Computed values

- ZnSeO₄ (zinc selenate) in #63: HSE06 hybrid DFT optical dielectric constant 3.16, refractive index n 1.78, birefringence 0.048, sub-bandgap reflectance 0.078, optical polarizability 7.27 Å³ per formula unit
- sodium copper telluride (NaCuTe) in #129: r2SCAN meta-GGA calculated minimum vertical gap between the valence and conduction bands 1.23 eV, calculated electronic band gap Eg with SOC included 1.07 eV